| Compound | Space group | Case | Functional | Remark | Result |
|---|---|---|---|---|---|
| Mn2CoNi9 | P4/mmm | - | r²SCAN | - | average volume per atom 11 Å^3/atom |
| ordered In0.5Ga0.5Sb | P4/mmm | +3% axial strain in the [110] direction | r²SCAN | - | DOS near EF (about ±0.2 eV) 0.566 states/eV per atom; Fermi velocity averaged over the Fermi surface 8.578 10⁵ m/s |
| PtYSiGe | Amm2 | - | AM05 | doubtful: it includes the strain energy of another functional's geometry | relative energy E_rel (reference: C2/m ordering) 20.40 meV/atom |
| Sn2HgZnS4 | Cm | - | HSE06 | - | average volume per atom 25 Å^3/atom |